First-principles data

Compound	System	Functional	Remark	Result
La$_{2}$O$_{3}$ with an amorphous structure	reaction La-O + HBr → La-Br + H-O of one molecule with one La-O bond, at one 2.53 Å bond picked for a low transition state, with the attacked La bonded to 6 O, and the leaving O to 4 La at angles of 98°, 106° and 139° to the bond, in the product	r2SCAN+rVV10	a learned potential made the glass; other bonds change too; the molecule falls apart with no barrier; the attacked bond doesn't fully break	net Bader charge of the lanthanum atom under attack 2.08 e; Bader charge on the leaving O atom -1.36 e; net atomic charge of the molecule's Br from Bader analysis -0.75 e; Bader charge on the transferred H atom 0.59 e
LaAlO$_{3}$ with an amorphous structure	reaction La-O + HBr → La-Br + H-O of one molecule with one La-O bond, product, typical 2.43 Å bond, attacked La [8 O], leaving O [4 La, 103°, 105° and 110° to the bond]	r2SCAN+rVV10	a learned potential made the glass; other bonds change too; the molecule falls apart with no barrier; the attacked bond doesn't fully break	net Bader charge of the lanthanum atom under attack 2.09 e; Bader charge on the leaving O atom -1.36 e; net atomic charge of the molecule's Br from Bader analysis -0.66 e; Bader charge on the transferred H atom 0.58 e
La$_{2}$Hf$_{2}$O$_{7}$ with an amorphous structure	reaction La-O + HCl → La-Cl + H-O of one molecule with one La-O bond, one 2.55 Å bond taken as typical, La (attacked, 8 O neighbours) and O (leaving, 2 Hf and 2 La neighbours at 95°, 99° and 129° to the bond), once reacted	r2SCAN+rVV10	a learned potential made the glass; other bonds change too; the molecule falls apart with no barrier; the attacked bond doesn't fully break	net Bader charge of the lanthanum atom under attack 2.11 e; Bader charge on the leaving O atom -1.34 e; net atomic charge of the molecule's Cl from Bader analysis -0.76 e; Bader charge on the transferred H atom 0.59 e
La$_{2}$Si$_{2}$O$_{7}$ with an amorphous structure	reaction La-O + NH3 → La-NH2 + H-O of one molecule with one La-O bond, at one 2.16 Å bond picked for a low transition state and for a low product, with the attacked La bonded to 6 O, and the leaving O to 3 La at angles of 127° and 138° to the bond, in the product	r2SCAN+rVV10	a learned potential made the glass; other bonds change too; the attacked bond doesn't fully break	net Bader charge of the lanthanum atom under attack 2.21 e; Bader charge on the leaving O atom -1.33 e; net atomic charge of the molecule's N from Bader analysis -1.42 e; Bader charge on the transferred H atom 0.60 e